[r2SCAN+D4] Sb4TeS5 (space group Pmn21): net spin moment = 0.00 Bohr magnetons per atom
[DFT-r2SCAN] KN11Si2Sr2V4 (space group #100): net spin moment = 0.00 Bohr magnetons per atom
[r2SCAN+rVV10] BCGaMgO6 (space group #146): net spin moment = 0.00 Bohr magnetons per atom
[optB86b-vdW] ordered Ge0.75Si0.25S2 (space group #9): net spin moment = 0.00 Bohr magnetons per atom